Task: estimate the r2SCAN with a full core hole result for an O atom (neighbours Ga at 1.91 Å (which has 4 O), Zn at 1.92 Å (4 O), Zn at 1.97 Å (3 O), Zn at 2.06 Å (3 O); 2.77 Å from the defect) at an O vacancy (charge 0; the missing O was bonded to 4 Zn; nearest metals Zn at 1.6 Å, Zn at 1.7 Å, Zn at 1.7 Å, Zn at 1.9 Å and Zn at 3.7 Å) in amorphous Ga-Zn mixed oxide with a molar Ga-to-Zn ratio of 1:5 (broadening of 1 eV, energy axis shifted so the ZnO peak matches experiment) (remark: not checked against measurements; a learned potential made the glass).
Answer: absolute height of the 1st of 2 peaks in the oxygen K-edge absorption spectrum 1.19 Mb and O K-edge XAS peak cross-section (peak 2 of 2) 0.50 Mb

Q: What does harmonic transition-state theory on rev-vdW-DF2 give for *CH<sub>2</sub>CNH → *CH<sub>2</sub>CN + *H on the Hf/N-terminated HfN(100) facet (remark: this method missed its lab check on barriers)?
A: The log10 of the rate constant of the forward reaction in s⁻¹ at 200 °C is 3.3, the log10 of the rate constant of the forward reaction in s⁻¹ at 300 °C is 5.1, the log10 of the rate constant of the forward reaction in s⁻¹ at 400 °C is 6.4, the log10 of the backward rate constant in site⁻¹ s⁻¹ at 300 °C and unit coverages is -1.1 and the log10 of the reactive sticking coefficient at 300 °C is 0.0.

Task: estimate the harmonic transition-state theory on rev-vdW-DF2 result for the reaction Rh(CH2CHCH2)(CO)2* → Rh(CH2CHCH)(CO)2* + H* on Rh(100) (remark: this method missed its lab check on barriers; it probably has a faster way to split).
Answer: log10 of the rate constant of the forward reaction in s⁻¹ at 200 °C 10.6, log10 of the rate constant of the forward reaction in s⁻¹ at 300 °C 11.0, log10 of the rate constant of the forward reaction in s⁻¹ at 400 °C 11.4, log10 of the backward rate constant in site⁻¹ s⁻¹ at 300 °C and unit coverages 7.4 and log10 of the reactive sticking coefficient at 300 °C 0.0

Task: estimate the HSE result for N on O's site next to Sc on Hf's site in monoclinic HfO2 in P21/c (charge +1, spin 1/2, on the O site with 3 Hf at a mean 2.08 Å, about C1 symmetry, nucleus: Hf with 7 O at 2.03 to 2.25 Å, 3.09 Å from the atom with the most spin) (remark: the isotropic part lacks core polarization).
Answer: isotropic hyperfine coupling constant of ¹⁷⁷Hf 25.8 MHz and ¹⁷⁷Hf anisotropic hyperfine parameter b (A∥ = a + 2b) 2.48 MHz

Q: What does HSE give for a Bi-for-Zn substitution (Bi<sub>Zn</sub>) in zinc telluride (lowest-energy configuration for each charge state) (remark: not checked against measurements)?
A: The charge-state transition level (-/0) referenced to the VBM is 1.78 eV, the pressure derivative of the (0/-1) level position above the valence-band maximum is 14 meV/GPa and the pressure coefficient of the (0/-1) transition level relative to the conduction band, as depth below the CBM is 95 meV/GPa.

Q: What does r²SCAN give for a defect pair of an Ag-for-Zn substitution and a Zn vacancy (Ag<sub>Zn</sub>–V<sub>Zn</sub>) in zinc oxide (total magnetization (μB): 1 for q = 0, 0 for q = -1) (remark: depends on the cell's size; such values missed their lab check)?
A: The Franck–Condon relaxation energy in charge state 0 after a vertical transition from charge state -1 is 0.23 eV, the Huang–Rhys S of the final charge state 0 after a vertical transition at the geometry of charge state -1 is 4.2, the effective phonon energy ħΩ in charge state 0, along the 0/-1 configuration coordinate is 14 meV, the Franck–Condon relaxation energy in charge state -1 after a vertical transition from charge state 0 is 0.24 eV, the Huang–Rhys S of the final charge state -1 after a vertical transition at the geometry of charge state 0 is 4.7 and the effective phonon energy ħΩ in charge state -1, along the 0/-1 configuration coordinate is 19 meV.

Q: What does HSE give for Ag on Ga's site in β-Ga2O3 in C2/m (charge 0, spin 1, on the Ga site with 6 O at a mean 2.00 Å, about Cs symmetry, nucleus: O with 3 Ga at 1.87 to 2.08 Å and 1 Ag at 2.12 Å, 2.12 Å from the atom with the most spin)?
A: The N<sub>p</sub>↑ − N<sub>p</sub>↓ in the atom's PAW sphere is 0.163 electrons.

Task: estimate the r²SCAN result for an O atom (bonded to 1 In, 1 Ga and 1 Zn; 3.93 Å from the defect) at an O vacancy holding two H (charge +2; as one H on metal and a hydroxyl; the missing O was bonded to 2 In, 1 Ga and 1 Zn; nearest metals Zn at 2.0 Å, In at 2.2 Å, In at 2.3 Å, Ga at 2.5 Å and In at 3.4 Å) in amorphous In-Ga-Zn-O (In:Ga:Zn = 1:2:1) (remark: such values missed their lab check; a learned potential made the glass).
Answer: ¹⁷O NMR quadrupolar coupling parameter C_Q 5.20 MHz and η (EFG) 0.86

Q: What does r2SCAN on HSE06 geometries give for Sc on Mg's site next to Ti on Mg's site in MgO in Fm-3m (charge +1, spin 1, about C2v symmetry, nucleus: O with 4 Mg at 2.07 to 2.16 Å, 1 Sc at 2.11 Å and 1 Ti at 2.15 Å, 2.15 Å from the atom with the most spin, mean of 2 alike)?
A: The ¹⁷O nuclear quadrupole coupling e²Qq/h is 0.79 MHz and the net unpaired spin inside the atomic Voronoi polyhedron is 0.057 electrons.

Task: estimate the ωB97M-V/SMD//B3LYP-D4 result for the splitting of the Si–Si linkage of SiH<sub>3</sub>-SiH<sub>3</sub> (a cluster representing silicon) by HF dissolved in water (1 extra explicit H2O, etchant concentration 1 mol/L, direct, adduct-free) (remark: this method missed its lab check; a structure keeps a stray imaginary mode).
Answer: electronic energy of the transition state relative to the separated reactants (Si-F forms, Si-Si breaks and 2 H transfers) 105.0 kJ/mol

Task: estimate the r2SCAN+rVV10 result for the reaction CH3* + H* → CH4(g) (recombinative desorption) at two bonded surface atoms (Ga-CH3 and N-H) on otherwise bare Al<sub>0.5</sub>Ga<sub>0.5</sub>N(10-10) (slab model with a 1.27 nm² lateral cell) (remark: one random arrangement of the alloy).
Answer: Bader charge on the reacting Ga atom in the transition state 1.65 e, Bader charge on the reacting N atom in the transition state -2.09 e, Bader charge on the reacting H atom in the transition state 0.34 e and Bader charge on the reacting C atom in the transition state -0.46 e

Task: estimate the ωB97M-V//ωB97X-D3(BJ) result for the gas-phase formation of RhH(acac)(SH)(CO) from Rh(acac)(CO) and H<sub>2</sub>S via oxidative addition (acac: acetylacetonate) (remark: this method missed its lab check on activation energies).
Answer: activation enthalpy at 298 K relative to the separated reactants on the singlet surface -95.8 kJ/mol

Q: What does r²SCAN give for a defect pair of substitutional Zn and substitutional Zn (Zn<sub>Si</sub>–Zn<sub>Si</sub>) in silicon (total magnetization (μB): 1 for q = -1, 0 for q = -2) (remark: depends on the cell's size; such barriers missed their lab check, and real ones can be far lower)?
A: The Marcus barrier height for electron trapping at the defect with charge -1 is 0.80 eV and the hole capture barrier from Marcus theory (initial charge state -2) is 2.14 eV.

Q: What does r2SCAN+rVV10 give for the reaction In* + iPrOH(g) → In(OiPr)* + H* (on O) at a top In atom (originally bonded to 5 O) on bare bixbyite In2O3(111) (1.78 nm² cell) (remark: not checked against measurements; a state may be metastable)?
A: The energy of reaction for ligand uptake is -1.78 eV.

Task: estimate the DD-RSH-CAM result for a Cd-for-B substitution (Cd<sub>B</sub>) in c-boron phosphide (remark: not converged with the cell's size; this method missed its lab check).
Answer: charge-state transition level (0/+) referenced to the VBM 0.31 eV, charge-state transition level (0/+) under the CBM 1.65 eV, charge-state transition level (-/0) referenced to the VBM 0.81 eV and charge-state transition level (-/0) under the CBM 1.15 eV

Task: estimate the r²SCAN result for an N vacancy near the interface of Si<sub>3</sub>N<sub>4</sub> deposited on the polar faces of Al<sub>0.25</sub>Ga<sub>0.75</sub>N (0.8 Å into the Al0.25Ga0.75N from interface 2, the N face, (000-1), of Al0.25Ga0.75N against Si3N4, total charge +1, reaction: the N vacancy + H2 → 2 H on its cations) (remark: one path at one site in one model; the start was held apart, and is no minimum; the H2 is bound to the site; a doubtful saddle; no saddle lies above both ends; more than one step, with one saddle converged; the path dips below its end; only H's modes are counted; not checked against measurements).
Answer: forward-barrier shift from zero-point motion with hydrogen 0.000 eV, ΔZPE of the forward barrier for D 0.000 eV, zero-point energy correction to the reverse barrier for hydrogen -0.020 eV, ΔE<sub>ZPE</sub>,rev (D) -0.014 eV, reaction-energy shift from zero-point motion for ¹H 0.020 eV and ΔE<sub>ZPE</sub> (reaction, D) 0.014 eV

Task: estimate the r2SCAN with semicore states result for a Zn atom (bonded to 4 O at 1.91 to 2.04 Å) in amorphous Ga-Zn mixed oxide with a molar Ga-to-Zn ratio of 5:1 (pristine structure from quench run 4) (remark: such values missed their lab check; a learned potential made the glass).
Answer: ⁶⁷Zn quadrupole coupling constant (C_Q) 39.0 MHz

Q: What does r2SCAN+rVV10 give for a single Cl adatom on the Mo(211) surface (remark: the slab's magnetism may be an artefact)?
A: The nearest-neighbour distance to Mo at the preferred adsorption site is 2.46 Å, the z<sub>ad</sub> − z<sub>top</sub>(clean) at the lowest-energy site is 2.10 Å, the Bader charge at the most stable site is -0.64 e and the magnitude of the adatom's Hirshfeld magnetic moment (spin only) at the lowest-energy site is 0.00 μ_B.

Task: estimate the rev-vdW-DF2 result for NH<sub>2</sub> adsorbed on (211)-oriented iridium after prior adsorption of 1.6 C₅H₅ groups per nm² (slab area 1.82 × 10⁻¹⁴ cm² per cell).
Answer: shortest interfacial N–Ir bond, adsorbate N to surface Ir 2.08 Å and nitrogen–hydrogen bond length in the adsorbate 1.02 Å

Q: What does r²SCAN give for a Ga atom (with a share of the trapped electrons; neighbours O at 1.86, 1.90 and 1.99 Å; nearest metal Ga at 2.41 Å; 3.02 Å from the defect) at interstitial H (charge -1; as a hydroxyl; nearest metals Ga at 2.6 Å, Ga at 2.7 Å, Ga at 2.8 Å, Ga at 2.9 Å and Ga at 3.0 Å) in amorphous In-Ga mixed oxide with a molar In-to-Ga ratio of 1:5 (remark: a learned potential made the glass; metals trap two of the electrons, and in HSE06 such forms are almost never as stable as charge +1; includes a lasting rearrangement of the glass)?
A: The increase in s-electron count within the atomic sphere relative to the same atom without the defect is 0.10.

Q: What does rev-vdW-DF2 give for the band of the symmetric W-C stretch of C bonded to O, Ru and three W (mixed with the Ru-C stretch of C bonded to O, Ru and three W; one mode per cell) at the reacting site after the step Ru(dmbd)(CO)3 → Ru(dmbd)(CO)2* + CO* (dmbd = 2,3-dimethylbutadiene) on bare W(110) (1.1 nm² cell) (remark: such values missed their lab check in r2SCAN+rVV10; the product may have lower forms)?
A: The harmonic frequency ω is 597 cm-1.

Task: estimate the rev-vdW-DF2 result for Pt-for-S substitution in a freestanding 1T-phase HfS<sub>2</sub> monolayer.
Answer: equilibrium charge state at midgap 0.00 e

Q: What does ωB97M-V/SMD//B3LYP-D4 give for the second intermediate in the aqueous cleavage of the Si-H bond of SiH2(NH2)-H (a cluster model of hydrogen-rich nitride or polysilazane) by HF2⁻ (3 further explicit waters, etchant at 1 mol/L, associative path; at this point: adduct)?
A: The WBI of the Si–H bond to the leaving group is 0.81, the intrinsic atomic orbital (IAO) charge on the Si center is 1.07 e and the net atomic charge of the leaving H from IAO population analysis is -0.30 e.

Task: estimate the PBEsol ΔSCF on HSE06 geometries result for a Si atom (bonded to 1 H at 1.44 Å and 3 O at 1.60 to 1.64 Å; bonded to the added H; 3.0 Å into the amorphous SiO2 from the interface) at interstitial H (charge -1; 2.5 Å into the amorphous SiO2 from the interface) in a stack of a-ZrO<sub>2</sub>/a-SiO<sub>2</sub> stack (remark: atoms' shifts narrowly missed their lab check; one small model of the interface; the frozen core made Si's shifts 12% too large in test molecules; not converged with the cell's size).
Answer: Si 2p XPS peak shift toward higher binding energy from the average position inside the amorphous SiO<sub>2</sub> before the defect is introduced -1.00 eV and initial-state part of ΔE<sub>B</sub>(Si 2p) w.r.t. the mean E<sub>B</sub> of interior sites in amorphous SiO<sub>2</sub> with the defect absent -0.83 eV

Q: What does r²SCAN give for a Ge dangling bond (backed by two Ge and one O) with added SH near the interface of HfO2 on Ge(001) (0.3 Å into the Ge from interface 2, the lower (001) face of Ge against HfO2) (remark: one site in one model; one charge is only metastable; a lower structure may be missing; a nearby site is lower; a lower state of another sort isn't counted; the same calculation in HSE06 missed its lab check)?
A: The (+1/0) charge transition level above the Ge VBM is -0.56 eV.

Task: estimate the G0W0@ωB97X-D3(BJ)//ωB97X-D3(BJ) result for gaseous Co(OAc)3 (name: tris(acetato)cobalt) (remark: not checked against measurements).
Answer: negative of the energy of occupied level 13 relative to vacuum, counted from the highest, degenerate levels grouped 16.2 eV, negative of the energy of occupied level 14 relative to vacuum, counted from the highest, degenerate levels grouped 16.6 eV, negative of the energy of occupied level 15 relative to vacuum, counted from the highest, degenerate levels grouped 16.8 eV, negative of the energy of occupied level 16 relative to vacuum, counted from the highest, degenerate levels grouped 18.4 eV, negative of the energy of occupied level 17 relative to vacuum, counted from the highest, degenerate levels grouped 18.8 eV and negative of the energy of occupied level 18 relative to vacuum, counted from the highest, degenerate levels grouped 24.5 eV

Task: estimate the HSE06 on r2SCAN geometries result for an O atom (bonded to 1 Ga and 2 Zn; 3.86 Å from the defect) at interstitial H (charge -1; as H on metal; nearest metals In at 2.0 Å, In at 2.0 Å, Ga at 2.6 Å, Zn at 3.2 Å and In at 3.3 Å) in amorphous In-Ga-Zn-O (In:Ga:Zn = 2:3:1) (remark: such values missed their lab check; a learned potential made the glass; usually not the lowest form at this charge).
Answer: ¹⁷O NMR quadrupolar coupling parameter C_Q 4.93 MHz

Q: What does DD-r2SCAN give for an Al-for-Sc substitution (Al<sub>Sc</sub>) in cubic scandium oxide in Ia-3 (on Sc bonded to 6 O at 2.12 Å on average, magnetization 0 μB per cell at charge 0 and 1 μB per cell at charge -1) (remark: from an extrapolated curve; such barriers missed their lab check, and real ones can be far lower)?
A: The classical activation energy for electron capture at charge 0, from the CC diagram is 0.11 eV and the Marcus barrier height for electron trapping at the defect with charge 0 is 0.11 eV.

Q: What does DD-PBE0 on HSE06 geometries give for Sc on Hf's site next to Y on Hf's site in HfZrO4 in Pc (polar orthorhombic phase, Hf and Zr in alternate (001) planes, charge -1, spin 1/2, about C1 symmetry, nucleus: O with 2 Hf at 2.05 to 2.13 Å and 1 Zr at 2.17 Å, 4.96 Å from the atom with the most spin) (remark: this charge is never the stable one)?
A: The isotropic hyperfine parameter a for ¹⁷O is -3.82 MHz, the anisotropic ¹⁷O hyperfine coupling constant b (A∥ = a + 2b) is -4.67 MHz, the ¹⁷O nuclear quadrupole coupling e²Qq/h is 1.17 MHz and the net unpaired spin inside the atomic Voronoi polyhedron is 0.026 electrons.

Task: estimate the r²SCAN result for a Ga atom (bonded to 5 O; 3.86 Å from the defect) at interstitial H (charge -1; as H on metal; nearest metals Ga at 1.6 Å, Zn at 2.5 Å, Zn at 3.0 Å, Zn at 3.1 Å and Zn at 3.2 Å) in amorphous Ga-Zn mixed oxide with a molar Ga-to-Zn ratio of 2:1 (remark: such values missed their lab check; a learned potential made the glass; usually not the lowest form at this charge).
Answer: NQCC C_Q for Ga-71 29.8 MHz and η (EFG) 0.53

Task: estimate the RPBE at r2SCAN's lattice result for interstitial H next to interstitial H in cubic Y2O3 in Ia-3 (charge 0, C1 symmetry) (remark: the structure may be metastable in r2SCAN).
Answer: minimum H-O bond distance at the defect site 0.990 Å, H···O distance to the nearest acceptor faced by the defect's H nearest to O 1.966 Å and minimum H-Y bond distance at the defect site 2.193 Å

Q: What does rev-vdW-DF2 on r2SCAN+rVV10 geometries give for single Ca atom on suspended 1H-MoS<sub>2</sub> monolayer with a 21.8° 5-7 tilt grain boundary having Mo-Mo bonds (remark: the same calculation in r2SCAN+rVV10 missed its lab check)?
A: The E<sub>bind</sub> at the most favourable binding site, free-atom reference, positive when bound is 4.28 eV and the energy of the lowest-energy site referenced to the adatom on the pristine sheet is -2.93 eV.